LiAuS2 (C2/m)
functional: r2SCAN
electronic permittivity: 10.02
lowest optical vibration at Γ: 60 cm⁻¹
highest vibration at Γ, with the longitudinal shift: 411 cm⁻¹

Cu6SnWSe8 (F-43m)
functional: r2SCAN
electronic permittivity: 9.24
lowest optical vibration: 45 cm⁻¹
highest vibration at Γ, with the longitudinal shift: 288 cm⁻¹
largest principal refractive index: 3.04
mean Born charge of W: 0.10 e

K2PbF6 (P31c)
functional: r2SCAN
electronic permittivity: 2.16
lowest optical vibration at Γ: 44 cm⁻¹
highest vibration at Γ, with the longitudinal shift: 517 cm⁻¹
mean frequency of the polar vibrations: 116 cm⁻¹

Rb2W4O13 (P6)
functional: r2SCAN
electronic permittivity: 4.43
lowest optical vibration at Γ: 33 cm⁻¹
highest vibration at Γ, with the longitudinal shift: 990 cm⁻¹
mean frequency of the polar vibrations: 110 cm⁻¹